Crystal  Space group  System  Theory  Remark  Result
iridium monosilicide (IrSi)  Pnma  $\mathrm{S_{i}}$ diffusion, path involves Si kick-out, forming S_Si  r2SCAN  not checked against measurements  diffusion barrier in the (100) plane without zero-point correction 1.89 eV; migration energy E$_m$ within the (100) plane including zero-point energy 1.86 eV
rutile SnO2  P42/mnm  interstitial Ni, charge +2, 2 unpaired electrons, no free-carrier scattering, 1e20 defects/cm³  PBEsol (partly with r2SCAN force constants) + T-matrix and Boltzmann transport  the same calculation in r2SCAN missed its lab check on dopants that give free carriers; the defect's scattering is probably a little low; leaves out scattering by the defect's spin or reorientation  κ$_{lat}$ perpendicular to c at 300 K 23.7 W/mK; κ$_L$ ∥ c at 300 K 35.5 W/mK
amorphous InGaZnO$_4$ quenched at 270 K/ps  -  metal atom (of those within 4 Å) whose 1s level changes most at interstitial H (charge +1)  LAK ΔSCF on r2SCAN geometries  not checked against measurements; a learned potential made the glass; without the cell's charged background, about 0.2 eV higher per unit of positive charge; some sites include a lasting rearrangement of the glass  mean Ga 2p core-level binding-energy shift over 14 Ga sites (relative to the Ga mean in the defect-free film) 0.36 eV; Ga 2p XPS binding-energy shift from the element's average in the defect-free film (lowest of 14 sites occupied by Ga) -0.08 eV; highest Ga 2p core-level shift among 14 Ga sites, relative to the mean Ga 2p binding energy of the defect-free film 0.66 eV; average Ga 2p chemical shift for gallium bonded to 4 O (10 sites, relative to the mean gallium binding energy in the defect-free film) 0.38 eV; average Ga 2p chemical shift for gallium bonded to 5 O (4 sites, relative to the mean gallium binding energy in the defect-free film) 0.33 eV; mean Zn 2p core-level binding-energy shift over 13 Zn sites (relative to the Zn mean in the defect-free film) 0.44 eV
ordered AlSb$_{0.125}$As$_{0.875}$  F-43m  F replacing Sb, atomically ordered alloy  r2SCAN with HSE06 band edges  -  zero-phonon line (ZPL) for electron capture at q = +2 0.92 eV; lattice relaxation energy for electron capture by the +2 charge state 0.37 eV; ⟨ħω⟩ (e⁻ capture, initial q = +2) 18 meV; S (Huang–Rhys, lower bound) for e⁻ capture at q = +2 20.6; classical electron capture barrier for charge state +2 0.21 eV; emission FWHM at 300 K for electron capture in charge state +2 0.33 eV
reaction Ru(C6H6)(chd)* → Ru(chd)* + C6H6* on Al-terminated RuAl(100) precovered with 4.3 C2H5 per nm²  -  1.61 nm² cell, chd: 1,3-cyclohexadiene  optB88-vdW//rev-vdW-DF2  the same calculation in rev-vdW-DF2 missed its lab check on clean surfaces' barriers; the barrier may be too high, as the path starts above the reactants' lowest state; the saddle has no imaginary mode on a rigid slab  energy barrier for the surface reaction from the adsorbed initial state 1.84 eV; transition-state level on the energy profile, with the gas-phase reactant as zero 1.10 eV
tantalum carbide (TaC)  Fm-3m  free-standing [100] nanowire (d = 0.62 nm), 12-atom Ta$_6$C$_6$ repeat unit  PBEsol + non-self-consistent spin-orbit coupling on rescaled r2SCAN geometries  -  electronic density of states at the Fermi energy, N(E$_F$) 0.517 states/(eV atom)
amorphous GaZnO_x (Ga/Zn = 5/1)  -  Ga atom (with a share of the trapped electrons; neighbours O at 1.82, 1.85, 1.90 and 1.91 Å; nearest metal Ga at 2.80 Å; 2.4 Å from the defect) at an O vacancy (charge 0; the missing O was bonded to 3 Ga; nearest metals Ga at 1.5 Å, Ga at 1.8 Å, Ga at 2.4 Å, Zn at 3.2 Å and Ga at 3.5 Å)  r2SCAN  a learned potential made the glass  change in s-orbital occupation in the atomic sphere relative to the same atom in the defect-free structure 0.08
amorphous In-Zn oxide (In:Zn = 2:1)  -  O atom (neighbours In at 2.02 Å (which has 4 O), In at 2.08 Å (5 O), In at 2.32 Å (6 O), In at 2.44 Å (6 O); 2.48 Å from the defect) at an O vacancy (charge +2; the missing O was bonded to 3 In; nearest metals In at 2.3 Å, In at 2.3 Å, In at 2.4 Å, Zn at 3.1 Å and In at 3.6 Å)  r2SCAN  such values missed their lab check; a learned potential made the glass  ¹⁷O C_Q -2.60 MHz; EFG asymmetry parameter η 0.73
amorphous GaZnO_x (Ga/Zn = 1/5)  -  O atom (neighbours Zn at 1.91 Å (which has 4 O), Zn at 1.98 Å (4 O), Zn at 1.98 Å (4 O), Zn at 2.04 Å (4 O)), defect-free, melt-quenched sample 4, broadened by 1 eV, energy scale aligned to the experimental peak of ZnO  r2SCAN with a full core hole  not checked against measurements; a learned potential made the glass  X-ray absorption cross-section σ at O K-edge peak 1 of 3 0.90 Mb; maximum cross-section σ$_{max}$ of O K-edge absorption peak 2 of 3 0.96 Mb; O K-edge absorption cross section at the 3rd of 3 peaks 0.43 Mb
amorphous InZnO_x (In/Zn = 1/5)  -  O atom (bonded to 1 In and 3 Zn; 3.03 Å from the defect) at an O vacancy (charge +2; the missing O was bonded to 2 In and 2 Zn; nearest metals In at 2.2 Å, Zn at 2.2 Å, In at 2.4 Å, Zn at 2.5 Å and Zn at 3.2 Å)  r2SCAN  not checked against measurements; a learned potential made the glass; the structure isn't a minimum in HSE06; without the cell's charged background, about 0.2 eV higher per unit of positive charge; with the core hole its sign may differ  O 1s binding energy shift in the initial-state approximation, relative to the O mean in the pristine film -0.09 eV; initial-state chemical shift of the O 1s XPS binding energy from the same atom's defect-free value 0.34 eV
N$_2$H$_4$* → 2 NH$_2$* on F-precovered Ir(111) (7.8 F/nm²)  -  simulation cell of 1.03 nm² in the surface plane  rev-vdW-DF2  this method missed its lab check on clean surfaces' barriers; any barrier to entering the layer is left out  transition-state level on the energy profile, with the gas-phase reactant as zero -3.11 eV
a-In–Ga–Zn–O with cation ratio In:Ga:Zn = 2:1:3  -  O atom (bonded to 2 Ga and 1 Zn at 1.84 to 1.93 Å), defect-free, melt-quenched sample 3  r2SCAN with semicore states  such values missed their lab check; a learned potential made the glass  ¹⁷O C_Q 5.83 MHz
zinc oxide (ZnO)  -  Fe interstitial, defect conc. 1E20/cm3, q = +2, 4 unpaired e⁻, directional avg., excl. free-carrier scattering  PBEsol (partly with r2SCAN force constants) + T-matrix and Boltzmann transport  the same calculation in r2SCAN missed its lab check on dopants that give free carriers; the defect's scattering is probably a little low; leaves out scattering by the defect's spin or reorientation; sensitive to a small gap between the defect's levels  phonon thermal conductivity at 300 K including only the defect's force-constant perturbation and not its mass 27.0 W/mK
OH-terminated SiO$_2$(101) (α-cristobalite, single silanols, 4.9 OH nm⁻²)  -  etch step (*NH)SiF2(CH3) + H2O(g) → *NH2 + SiF2(CH3)(OH)(g) (H2O breaking the last Si-N back bond), periodic slab with a lateral area of 1.63 nm²  RPBE//r2SCAN+rVV10  r2SCAN+rVV10 missed its lab check on barriers  activation barrier relative to the adsorbed reactants 1.32 eV; TS energy relative to isolated reactants 1.03 eV; reverse activation energy relative to the adsorbed products 1.41 eV
silicon carbodiimide nitride (Si$_2$CN$_4$)  Aea2  Mo replacing Si  r2SCAN  -  nearest-neighbour Mo–N distance, charge state +2 1.83 Å; off-center displacement of Mo (charge state +2) 0.06 Å; nearest-neighbour Mo–N distance, charge state +1 1.88 Å; off-center displacement of Mo (charge state +1) 0.16 Å; nearest-neighbour Mo–N distance, charge state 0 1.92 Å; off-center displacement of Mo (charge state 0) 0.28 Å
step HCHO* → HCO* + H* on COD-precovered Ru(0001) (1.3 COD/nm²)  -  1.59 nm² cell, cod: 1,5-cyclooctadiene  rev-vdW-DF2  this method missed its lab check on clean surfaces' barriers; the clean surface's cell may differ in width  change in transition-state energy from the clean surface, with both energies relative to the gas 0.07 eV
N-decorated V_O near the interface between Al$_2$SiO$_5$ and GaN(0001)  -  amorphous Al$_2$SiO$_5$ on GaN(0001) (Ga face), interface no. 1, 0.8 Å from the interface into the Al$_2$SiO$_5$  HSE06  one site in one model; this method missed its lab check  isotropic part of the 14N hyperfine tensor at the atom with the largest spin, charge state 0 24.3 MHz
monoclinic hafnia  -  Ta-H pair ($\mathrm{Ta_{Hf}}$–$\mathrm{H_{i}}$), charge -1, spin 1/2, about C1 symmetry, nucleus: O with 2 Hf at 2.02 to 2.12 Å and 1 Ta at 2.07 Å, 2.07 Å from the atom with the most spin  HSE06  -  Fermi contact hyperfine coupling a$_{iso}$ of ¹⁷O 5.11 MHz; anisotropic ¹⁷O hyperfine coupling constant b (A∥ = a + 2b) -3.31 MHz; e²qQ/h for ¹⁷O -1.34 MHz; EFG asymmetry parameter η 0.71; spin density integrated over the atom's Voronoi cell 0.041 electrons; s-orbital spin population in the atom's PAW sphere -0.001 electrons
wurtzite AlN with P on 8.33% of the anion sites  -  stress-free, Al48P4N44 cell, uniform polarization reversal through the layered hexagonal structure  PBEsol  not checked against measurements  polarisation switching barrier 316.6 meV per formula unit; total energy change on polarization reversal with the dopant configuration frozen 0.0 meV per formula unit; ½ΔP on switching, c-axis component 126.1 μC cm⁻²
H (one atom) on suspended Stone-Wales-defective graphene  -  at its landing site  rev-vdW-DF2 on r2SCAN+rVV10 geometries  the spin state depends on the k-mesh  total magnetic moment 0.00 Bohr magnetons
zinc blende Zn$_{0.67}$Mg$_{0.33}$O doped with Ce on 2.08% of cation sites, charge-compensated by cation vacancies on 2.08% of cation sites  -  zero external stress, random alloy modelled by one Zn$_{30}$Mg$_{16}$CeO$_{48}$ SQS  r2SCAN+rVV10  not checked against measurements  E − E$_{wz}$ 30.4 meV per formula unit
thermal ALD of CuAl2 on Al/Cu-terminated θ-CuAl2(101) from Cu(hfac)2, then Al(CH3)3, then H2  -  doses: 10 Pa for 2 s then 100 Pa for 10 s then 100 Pa for 10 s, with 5 s purges, hfac: hexafluoroacetylacetonate  a mean-field microkinetic model on RPBE//rev-vdW-DF2 (worse than guessing on published processes)  this model missed its lab check; the precursor already loosens a ligand as it lands; the model has no sink for the precursor's carbon, so any that stays limits growth; saturation is unsure, as dense layers rebuild the surface; no growth of CuAl2, with solid C favoured; that may be false, as this functional puts deposition too far uphill  net Al gain per ALD cycle at a substrate temperature of 100 °C 0.00 atoms/nm²; net Cu gain per ALD cycle at a substrate temperature of 100 °C 0.00 atoms/nm²; net Al gain per ALD cycle at a substrate temperature of 200 °C 0.00 atoms/nm²; net Cu gain per ALD cycle at a substrate temperature of 200 °C 0.00 atoms/nm²
niobium diboride (NbB$_2$)  P6/mmm  Be diffusion by exchange with a vacancy, replacing niobium, with a niobium-site vacancy as its partner  RPBE on r2SCAN geometries  the same calculation in r2SCAN missed its lab check  diffusion activation energy at constant vacancy concentration 4.62 eV
amorphous ZrSiO4  -  reaction Zr-O + NH3 → Zr-NH2 + H-O of one molecule with one Zr-O bond, at one 1.99 Å bond picked as typical, with the attacked Zr bonded to 6 O, and the leaving O to 3 Zr at angles of 107° and 119° to the bond  r2SCAN+rVV10  barely checked against measurements; a learned potential made the glass; other bonds change too; probably about 0.2 eV too low, to judge by coupled cluster on molecules; the search is unsure in glasses with a metal; the attacked bond doesn't fully break  E(TS) − E(free molecule) − E(empty glass) 1.88 eV; barrier height from the molecule's lowest-energy configuration adjacent to the bond 1.74 eV
amorphous In-Ga oxide (In:Ga = 2:1)  -  Ga atom (bonded to 5 O at 1.86 to 2.06 Å), defect-free, quenched sample 5  r2SCAN with semicore states  such values missed their lab check; a learned potential made the glass  NQCC C_Q for Ga-71 14.1 MHz
platinum (Pt)  Fm-3m  Ni_Pt at the (111) intrinsic stacking fault  PBEsol on r2SCAN geometries  not checked against measurements  E$_{seg}$ at the site nearest the fault plane, negative for binding 0.056 eV; segregation energy at the lowest-energy site near the fault (negative = bound) -0.007 eV
amorphous InZnO_x (In/Zn = 1/1)  -  O atom (bonded to 4 Zn; to 3 Zn without the defect; 2.62 Å from the defect) at an O vacancy with one H 2.2 Å away (charge -1; as H on metal; the missing O was bonded to 2 In and 1 Zn; the metals nearest to the vacant site are Zn at 1.7 Å, In at 1.7 Å, In at 1.9 Å, Zn at 3.1 Å and Zn at 3.5 Å)  r2SCAN  not checked against measurements; a learned potential made the glass; it may ionize in a larger cell; metals trap two of the electrons, and in HSE06 such forms are almost never as stable as charge +1; without the cell's charged background, about 0.2 eV higher per unit of positive charge; with the core hole its sign may differ  O 1s binding energy shift in the initial-state approximation, relative to the O mean in the pristine film -0.38 eV; initial-state chemical shift of the O 1s XPS binding energy from the same atom's defect-free value -0.03 eV
boron in place of silicon close to where SiO$_2$ meets the polar surfaces of the 4H polytype of SiC  -  1.5 Å into the amorphous SiO2 from interface 2, the C face, (000-1), of 4H-SiC against SiO2, at a site bonded to 1 C + 3 O  TASK  one site in one model; the same calculation in HSE06 missed its lab check  U_eff (q = 0) 1.48 eV
ordered Mg$_{0.25}$Zn$_{0.75}$Se  P-43m  P interstitial, ordered structure, atoms exchanged with the bulk elements  HSE06  a lower state may be missing; not checked against measurements  formation energy with the Fermi level at midgap 3.00 eV; q minimizing the formation energy E$_f$(q) at E$_F$ = E$_g$/2 above the VBM 1 e; defect formation energy of the +1 charge state for E$_F$ at the valence band edge 1.68 eV; defect formation energy of the 0 charge state for E$_F$ at the valence band edge 3.29 eV; defect formation energy of the -1 charge state for E$_F$ at the valence band edge 4.95 eV
SiOₓ (amorphous, x = 1.75, cell formula Si$_{40}$O$_{70}$)  -  one triplet O2 molecule, energetically preferred site in one glass model, centered 3.26 Å from the nearest atom of the unperturbed network, closest approach O–O at 3.21 Å, guest at rest  r2SCAN+rVV10  the glass is a bond-switching model; the search can miss sites where the gas takes an electron or reacts  sum of the net Bader charges of the molecule's atoms -0.01 e; fraction of the gas-phase spin moment remaining localized on the molecule 0.99; molecular bond length 1.225 Å; max. atomic displ. (host atoms) 0.02 Å; strain energy of the glass network 0.00 eV
gallium nitride (GaN)  -  Sc-N pair ($\mathrm{Sc_{Ga}}$–$\mathrm{N_{i}}$), charge -1, C1 symmetry, local vibrational mode: the highest of 5, an asymmetric N-N-Ga stretch  r2SCAN  the structure may be metastable in r2SCAN  mode kinetic energy fraction on the defect N 0.66; fractional contribution to the kinetic energy of the mode from one nitrogen atom located 1.45 Å from the defect nitrogen 0.31; angle between the c axis and the displacement of the defect N atom 63 deg
SiBrI(ads) → SiBr(ads) + I(ads) on Si-terminated C54-phase TiSi$_2$(111)  -  -  rev-vdW-DF2  this method missed its lab check; no saddle, as the path falls straight to the products  barrier along the proposed path, relative to the adsorbed reactant 0.13 eV